Computed values

r2SCAN+rVV10 predicts that CmPoBr (P4/nmm) has an electron mass (in the ab plane) of 0.29 m_e and an electron mass (along c) of 0.77 m_e.
r2SCAN+rVV10 predicts that monoclinic TlHgPS4 (P2_1/m) has an electron mass (along b) of 0.42 m_e, an electron mass (at 8° from [10−1]) of 0.43 m_e and an electron mass (at 21° from the normal to the bc plane) of 2.0 m_e.
DFT (r2SCAN) gives monoclinic K2CaCu6O2(AsO4)4 (C2) an electron mass (along c) of 2.2 m_e.
DFT (r2SCAN) predicts that MgPdF6 (P-31c) has an electron mass (in the ab plane) of 5.0 m_e and an electron mass (along c) of 2.4 m_e.
r2SCAN+rVV10 gives orthorhombic LuSeAt (Pmmn) an electron mass (along a) of 0.37 m_e, an electron mass (along b) of 1.2 m_e and an electron mass (along c) of 2.5 m_e.
DFT (r2SCAN) gives orthorhombic K2TlVO4 (Pmmn) an electron mass (along a) of 0.81 m_e, an electron mass (along c) of 1.3 m_e and an electron mass (along b) of 6.4 m_e.
DFT (r2SCAN) predicts that monoclinic AgCrTeO6 (Cc) has an electron mass (at 24° from the normal to the bc plane) of 1.0 m_e, an electron mass (at 4° from [10−1]) of 2.1 m_e and an electron mass (along b) of 4.5 m_e.
r2SCAN+rVV10 gives monoclinic Cs3Pr2TmS6 (C2/m) an electron mass (along b) of 0.47 m_e, an electron mass (at 5° from a) of 0.48 m_e and an electron mass (at 5° from the normal to the ab plane) of 0.60 m_e.
r2SCAN+rVV10 predicts that triclinic C24H34N4NiS4 (P-1) has an electron mass (at 22° from [110]) of 23 m_e.
DFT (r2SCAN) gives KGe(CO3)(PO4) (P21) an electron mass (along b) of 0.55 m_e, an electron mass (at 12° from c) of 0.92 m_e and an electron mass (at 12° from the normal to the bc plane) of 1.0 m_e.
DFT (r2SCAN) predicts that orthorhombic CaPdAs (Pnma) has an electron mass (along c) of 0.23 m_e, an electron mass (along a) of 0.74 m_e and an electron mass (along b) of 6.3 m_e.
DFT (r2SCAN) predicts that monoclinic CaGaF5 (C2/c) has an electron mass (along c) of 0.59 m_e, an electron mass (normal to the bc plane) of 0.62 m_e and an electron mass (along b) of 0.62 m_e.